{"compound": "Fe2AgMg3", "space_group": "P4/mmm", "method": "MACE-MPA-0 (machine-learned potential)", "elastic tensor component C44 [GPa]": 51.82, "VRH Poisson's ratio": 0.289, "isotropic aggregate VP [km/s]": 4.935, "transverse sound velocity vt of the polycrystalline aggregate [km/s]": 2.690, "elastic Debye temperature θD [K]": 352.1}
{"compound": "PoCl2", "space_group": "P4/mmm", "system": "started as P4/mmm", "method": "GGA-PBEsol", "elastic tensor component C44 [GPa]": -6.33}
{"compound": "AlPbSb", "space_group": "P-3m1", "method": "MACE-MPA-0 (machine-learned potential)", "remark": "doubtful: it relaxed to a cell whose proportions differ from the given one's by over 8%", "elastic tensor component C44 [GPa]": 5.59, "VRH Poisson's ratio": 0.404, "isotropic aggregate VP [km/s]": 3.034, "transverse sound velocity vt of the polycrystalline aggregate [km/s]": 1.218, "elastic Debye temperature θD [K]": 126.3}
{"compound": "TiMo2", "space_group": "P63/mmc", "method": "PET-OMat-S (machine-learned potential)", "elastic tensor component C44 [GPa]": 44.12, "VRH Poisson's ratio": 0.372, "isotropic aggregate VP [km/s]": 5.769, "transverse sound velocity vt of the polycrystalline aggregate [km/s]": 2.604, "elastic Debye temperature θD [K]": 340.7}
{"compound": "RhCo4Ni", "space_group": "P3m1", "method": "MACE-MPA-0 (machine-learned potential)", "elastic tensor component C44 [GPa]": 78.43, "VRH Poisson's ratio": 0.293, "isotropic aggregate VP [km/s]": 5.949, "transverse sound velocity vt of the polycrystalline aggregate [km/s]": 3.218, "elastic Debye temperature θD [K]": 471.0}
{"compound": "SrIr3In2", "space_group": "P6/mmm", "method": "SevenNet-0 (machine-learned potential)", "elastic tensor component C44 [GPa]": 26.67, "VRH Poisson's ratio": 0.377, "isotropic aggregate VP [km/s]": 3.675, "transverse sound velocity vt of the polycrystalline aggregate [km/s]": 1.631, "elastic Debye temperature θD [K]": 199.2}
{"compound": "NaAlSiO4", "space_group": "I-4", "method": "SevenNet-0+D3(BJ) (machine-learned potential)", "elastic tensor component C44 [GPa]": 36.31, "VRH Poisson's ratio": 0.267, "isotropic aggregate VP [km/s]": 6.342, "transverse sound velocity vt of the polycrystalline aggregate [km/s]": 3.576, "elastic Debye temperature θD [K]": 499.1, "measured": "NaAlSiO4 (nepheline, P63): Poisson's ratio 0.24 (natural mineral, Vishnevya Mts)"}
{"compound": "Ni4Al", "space_group": "I4/m", "method": "PET-OMat-S (machine-learned potential)", "elastic tensor component C44 [GPa]": 116.2, "VRH Poisson's ratio": 0.314, "isotropic aggregate VP [km/s]": 6.132, "transverse sound velocity vt of the polycrystalline aggregate [km/s]": 3.193, "elastic Debye temperature θD [K]": 476.0}
{"compound": "Ti2NiAl3", "space_group": "R-3m", "system": "on the lattice of Hf2NiAl3", "method": "MACE-MPA-0 (machine-learned potential)", "elastic tensor component C44 [GPa]": 58.28, "VRH Poisson's ratio": 0.171, "isotropic aggregate VP [km/s]": 6.139, "transverse sound velocity vt of the polycrystalline aggregate [km/s]": 3.869, "elastic Debye temperature θD [K]": 499.1}
{"compound": "InGa3As3Sb", "space_group": "P3m1", "method": "PET-MAD-S 1.6 (machine-learned potential)", "elastic tensor component C44 [GPa]": 27.35, "VRH Poisson's ratio": 0.260, "empirical Vickers hardness estimate [GPa]": 4.961, "isotropic aggregate VP [km/s]": 4.328, "transverse sound velocity vt of the polycrystalline aggregate [km/s]": 2.466, "elastic Debye temperature θD [K]": 276.3}
{"compound": "Zn2Hg2STe3", "space_group": "R3m", "method": "Stillinger-Weber (force field)", "elastic tensor component C44 [GPa]": 17.56, "VRH Poisson's ratio": 0.342, "isotropic aggregate VP [km/s]": 3.321, "transverse sound velocity vt of the polycrystalline aggregate [km/s]": 1.627, "elastic Debye temperature θD [K]": 177.8}
{"compound": "Ni5Pd2Zn", "space_group": "I4/mmm", "method": "MACE-MPA-0 (machine-learned potential)", "elastic tensor component C44 [GPa]": 111.0, "VRH Poisson's ratio": 0.318, "isotropic aggregate VP [km/s]": 5.308, "transverse sound velocity vt of the polycrystalline aggregate [km/s]": 2.743, "elastic Debye temperature θD [K]": 395.1}
{"compound": "SrPdPb3", "space_group": "I4mm", "method": "GGA-PBEsol", "elastic tensor component C44 [GPa]": 3.26, "VRH Poisson's ratio": 0.451}
{"compound": "Rh2CuGe", "space_group": "Fm-3m", "method": "r²SCAN", "elastic tensor component C44 [GPa]": 93.90, "VRH Poisson's ratio": 0.344, "isotropic aggregate VP [km/s]": 5.505, "transverse sound velocity vt of the polycrystalline aggregate [km/s]": 2.682, "elastic Debye temperature θD [K]": 381.1}
{"compound": "Ba5LiZn4", "space_group": "P4/mmm", "method": "PET-MAD-S 1.6 (machine-learned potential)", "elastic tensor component C44 [GPa]": 14.64, "VRH Poisson's ratio": 0.247, "isotropic aggregate VP [km/s]": 2.799, "transverse sound velocity vt of the polycrystalline aggregate [km/s]": 1.622, "elastic Debye temperature θD [K]": 163.6}
{"compound": "Hg3Zn3SSe5", "space_group": "P3m1", "method": "GGA-PBEsol", "elastic tensor component C44 [GPa]": 16.28, "VRH Poisson's ratio": 0.352, "isotropic aggregate VP [km/s]": 3.495, "transverse sound velocity vt of the polycrystalline aggregate [km/s]": 1.669, "elastic Debye temperature θD [K]": 191.0}
{"compound": "BiTlF6", "space_group": "R-3", "method": "PET-MAD-S 1.6 (machine-learned potential)", "elastic tensor component C44 [GPa]": 23.30, "VRH Poisson's ratio": 0.255, "isotropic aggregate VP [km/s]": 2.306, "transverse sound velocity vt of the polycrystalline aggregate [km/s]": 1.322, "elastic Debye temperature θD [K]": 170.7}
{"compound": "NaLiNb2Se4", "space_group": "P-3m1", "method": "PET-OMat-S (machine-learned potential)", "elastic tensor component C44 [GPa]": 36.04, "VRH Poisson's ratio": 0.249, "isotropic aggregate VP [km/s]": 4.601, "transverse sound velocity vt of the polycrystalline aggregate [km/s]": 2.660, "elastic Debye temperature θD [K]": 325.4}
{"compound": "Cd5SSe4", "space_group": "I4/m", "method": "PET-OMat-S (machine-learned potential)", "elastic tensor component C44 [GPa]": 28.35, "VRH Poisson's ratio": 0.286, "isotropic aggregate VP [km/s]": 3.941, "transverse sound velocity vt of the polycrystalline aggregate [km/s]": 2.156, "elastic Debye temperature θD [K]": 251.0}
{"compound": "In2Al4As5Bi", "space_group": "P3m1", "method": "SOGGA", "elastic tensor component C44 [GPa]": 23.35, "VRH Poisson's ratio": 0.301, "isotropic aggregate VP [km/s]": 4.455, "transverse sound velocity vt of the polycrystalline aggregate [km/s]": 2.376, "elastic Debye temperature θD [K]": 267.5}
{"compound": "BiSb", "space_group": "R3m", "method": "BEEF-vdW", "elastic tensor component C44 [GPa]": 13.27, "VRH Poisson's ratio": 0.267, "isotropic aggregate VP [km/s]": 2.455, "transverse sound velocity vt of the polycrystalline aggregate [km/s]": 1.385, "elastic Debye temperature θD [K]": 138.7}
{"compound": "Sn2TeO5", "space_group": "P-421c", "method": "SevenNet-0 (machine-learned potential)", "elastic tensor component C44 [GPa]": 11.45, "VRH Poisson's ratio": 0.187, "isotropic aggregate VP [km/s]": 2.367, "transverse sound velocity vt of the polycrystalline aggregate [km/s]": 1.469, "elastic Debye temperature θD [K]": 184.2}
{"compound": "MgCd4STe4", "space_group": "I-4m2", "method": "SevenNet-l3i5 (machine-learned potential)", "elastic tensor component C44 [GPa]": 17.26, "VRH Poisson's ratio": 0.350, "isotropic aggregate VP [km/s]": 3.283, "transverse sound velocity vt of the polycrystalline aggregate [km/s]": 1.575, "elastic Debye temperature θD [K]": 163.2}
{"compound": "GdSbO4", "space_group": "I41/a", "method": "r²SCAN", "remark": "doubtful: the cell is unstable against strain in DFT", "elastic tensor component C44 [GPa]": 38.42, "VRH Poisson's ratio": 0.374, "isotropic aggregate VP [km/s]": 5.106, "transverse sound velocity vt of the polycrystalline aggregate [km/s]": 2.289, "elastic Debye temperature θD [K]": 326.9}
{"compound": "Mn2P", "space_group": "P63/mmc", "method": "PET-OMat-S (machine-learned potential)", "elastic tensor component C44 [GPa]": 111.4, "VRH Poisson's ratio": 0.262, "isotropic aggregate VP [km/s]": 6.437, "transverse sound velocity vt of the polycrystalline aggregate [km/s]": 3.655, "elastic Debye temperature θD [K]": 531.9}
{"compound": "WPt2Cd", "space_group": "P4/mmm", "method": "PET-OMat-S (machine-learned potential)", "elastic tensor component C44 [GPa]": 54.79, "highest phonon frequency at q = 0 for the cell used in the calculation [cm-1]": 184.3, "VRH Poisson's ratio": 0.341, "isotropic aggregate VP [km/s]": 3.890, "transverse sound velocity vt of the polycrystalline aggregate [km/s]": 1.912, "elastic Debye temperature θD [K]": 250.5}
{"compound": "Sr2AuZn2Sb3", "space_group": "P63/mmc", "system": "at 0.5 GPa", "method": "GGA-PBEsol", "elastic tensor component C44 [GPa]": 10.47, "VRH Poisson's ratio": 0.341, "isotropic aggregate VP [km/s]": 3.406, "transverse sound velocity vt of the polycrystalline aggregate [km/s]": 1.672, "elastic Debye temperature θD [K]": 187.0}
{"compound": "Be2GeSiBi4", "space_group": "I-4", "method": "PET-OMat-S (machine-learned potential)", "elastic tensor component C44 [GPa]": 33.66, "VRH Poisson's ratio": 0.257, "isotropic aggregate VP [km/s]": 3.409, "transverse sound velocity vt of the polycrystalline aggregate [km/s]": 1.950, "elastic Debye temperature θD [K]": 210.9}
{"compound": "VAg5Zn4", "space_group": "P4/mmm", "method": "PET-OMat-S (machine-learned potential)", "elastic tensor component C44 [GPa]": 51.27, "VRH Poisson's ratio": 0.363, "isotropic aggregate VP [km/s]": 3.689, "transverse sound velocity vt of the polycrystalline aggregate [km/s]": 1.713, "elastic Debye temperature θD [K]": 226.9}
{"compound": "Ga5As4Sb", "space_group": "R-3m", "method": "PET-OMAD-S (machine-learned potential)", "elastic tensor component C44 [GPa]": 35.17, "VRH Poisson's ratio": 0.350, "isotropic aggregate VP [km/s]": 3.942, "transverse sound velocity vt of the polycrystalline aggregate [km/s]": 1.895, "elastic Debye temperature θD [K]": 235.3}
{"compound": "V2PdAuNi8", "space_group": "P-4m2", "method": "MACE-MPA-0 (machine-learned potential)", "elastic tensor component C44 [GPa]": 99.95, "VRH Poisson's ratio": 0.315, "isotropic aggregate VP [km/s]": 5.806, "transverse sound velocity vt of the polycrystalline aggregate [km/s]": 3.016, "elastic Debye temperature θD [K]": 434.8}
{"compound": "Co2NiGe", "space_group": "P4/mmm", "method": "MACE-MPA-0 (machine-learned potential)", "remark": "doubtful: it relaxed to a cell whose proportions differ from the given one's by over 8%", "elastic tensor component C44 [GPa]": 116.8, "VRH Poisson's ratio": 0.329, "isotropic aggregate VP [km/s]": 5.704, "transverse sound velocity vt of the polycrystalline aggregate [km/s]": 2.880, "elastic Debye temperature θD [K]": 427.3}